{"formula": "rhombohedral ZnIn4P4Se", "sg": "R3m", "case": "+2.4% biaxial strain in (0001), no Poisson relaxation", "xc": "DFT-PBEsol", "theoretical band gap [eV]": 0.3}
{"formula": "tetragonal XeF4", "sg": "I4/m", "case": "[001], [110] shear strain component = +4.5%", "xc": "DD-r2SCANH", "theoretical band gap [eV]": 7.9}
{"formula": "monoclinic hafnium tantalum nitride (Hf3Ta4N7)", "sg": "C2/m", "xc": "HISS", "theoretical band gap [eV]": 0.0}
{"formula": "orthorhombic scandium indium gallium nitride (ScIn2Ga2N5)", "sg": "Immm", "xc": "DFT-HSE06", "theoretical band gap [eV]": 2.1}
{"formula": "orthorhombic Ti5C4N", "sg": "Immm", "xc": "DFT-PBEsol", "theoretical band gap [eV]": 0.0}
{"formula": "XeF3", "sg": "P21/c", "xc": "r2SCAN+D4", "theoretical band gap [eV]": 3.8}
{"formula": "hexagonal Mo4AuGeC2", "sg": "P-6m2", "xc": "DFT-HSE06", "theoretical band gap [eV]": 0.0}
{"formula": "rhombohedral Fe6NO", "sg": "R-3", "xc": "DFT-PBEsol", "theoretical band gap [eV]": 0.0}
{"formula": "Mg2Zn3O5", "sg": "Imm2", "case": "-3% biaxial strain in the (001) plane", "xc": "BLYP", "theoretical band gap [eV]": 1.9, "experiment": "Zn0.6Mg0.4O (alloy, wurtzite, P63mc): optical gap 4.35 eV (film, 298 K, direct-gap plot, excitonic edge, barrier layer, optical transmittance)"}
{"formula": "triclinic C7H7ClO4", "sg": "P-1", "case": "+3% (010) biaxial strain", "xc": "rVV10", "theoretical band gap [eV]": 2.7}
{"formula": "triclinic PbCd3Se2S2", "sg": "P1", "case": "Cm-type order, 54% pairs of dissimilar atoms", "xc": "DFT-HSE06", "theoretical band gap [eV]": 1.9}
{"formula": "monoclinic tantalum zirconium cobalt silicide (TaZrCoSi2)", "sg": "C2/m", "xc": "vdW-DF2", "theoretical band gap [eV]": 0.0}
{"formula": "LiNbO3-type ZnSnO3", "sg": "R3c", "xc": "DSH", "theoretical band gap [eV]": 4.0, "experiment": "band gap 3.4 eV"}
{"formula": "SrLu2HfO6", "sg": "R-3", "case": "-1% biaxial strain in the (0001) plane", "xc": "DFT-HSE06", "theoretical band gap [eV]": 5.8}
{"formula": "tetragonal molybdenum germanide (Mo5Ge3)", "sg": "I4/mcm", "case": "[100], [001] shear strain component = +2.25%", "xc": "vdW-DF3-opt2", "theoretical band gap [eV]": 0.0, "experiment": "unstrained Mo5Ge3 (I4/mcm): band gap 0 eV (metallic, no gap)"}
{"formula": "orthorhombic NaH6PO6", "sg": "P2_12_12_1", "case": "at p = 2.5 GPa", "xc": "DFT-HSE06", "theoretical band gap [eV]": 7.6}